Computed values

tetragonal YPtGa₃ [I4̄m2], neutral Ga vacancy defect (4-fold site), 25-atom supercell, referenced to the pure elements by r²SCAN+D3(BJ)-ATM (remark: doubtful: it includes the strain energy of another functional's geometry) -> E_form 0.74 eV